- freestanding (111)-oriented monoclinic HfO<sub>2</sub> (P21/c) thin film with a thickness of 8 cation layers, no adsorbates: r²SCAN on r²SCAN+rVV10 geometries (remark: not checked against measurements) surface energy (mean of both faces) 1.49 J/m², energy relative to the bulk monoclinic (P21/c) phase 281.7 meV per cation, magnitude of the difference between its faces' vacuum levels 0.00 eV
- free-standing ZrO<sub>2</sub> slab (parent phase: polar orthorhombic Pca21, orientation: (101), cation layers: 6), polarization along c, 1 OH⁻ adsorbed on the positive surface and 1 H⁺ on the negative surface per 37 Å² cell: PBEsol on r²SCAN+rVV10 geometries (remark: not checked against measurements) surface energy (mean of both faces, relative to the crystal and free H2O at 0 K) 1.15 J/m², energy relative to the bulk monoclinic (P21/c) phase and free H2O at 0 K 494.3 meV per cation, energy of the crystal that it was cut from relative to the bulk monoclinic (P21/c) phase 52.3 meV per cation, energy change from the bare film (per pair of charges put on the faces, taking up H2O, negative if favorable) -2.565 eV